{"formula": "monoclinic Cr3 Fe2 Mg1 O8", "sg": "Cm", "xc": "r2SCAN+U", "net spin moment [μB per atom]": 0.0}